DFT results

When a tellurium atom occupying a carbon lattice site (Te_C) in 3C-SiC (q = +1, S = 1/2, n_def = 1 × 10²⁰ cm⁻³, T = 300 K, RTA solution, no scattering by free electrons or holes) is calculated with HSE06 (partly with r2SCAN force constants) + T-matrix and Boltzmann transport (remark: the same calculation in r2SCAN missed its lab check on dopants that give free carriers; the defect's scattering is probably a little low; leaves out scattering by the defect's spin or reorientation; may not be converged in the phonon mesh), the phonon frequency (below which 50% of the heat is carried) is 2.7 THz and the phonon mean free path (below which 50% of the heat is carried) is 370 nm.